DFT results

[HSE06] CeAgAsO (P4/nmm): calculated VBM–CBM gap = 0.00 eV
[HSE06] K4UO5 (P-1): calculated VBM–CBM gap = 4.05 eV
[r2SCAN+U] Sr2La2Mn4O11 (I4/mmm): calculated VBM–CBM gap = 0.00 eV
[HSE06] Au4InBi2Sb (I4/mmm): calculated VBM–CBM gap = 0.00 eV